- NiAl3 (Pnma), (011) surface: RPBE adsorption energy of H by RPBE -0.30 eV, adsorption energy of OH by RPBE -1.46 eV, adsorption energy of H less that of OH by RPBE 1.16 eV
- NpRuGa2(120) surface (P2_1/m, #11): r2SCAN meta-GGA surface energy 1.17 J/m²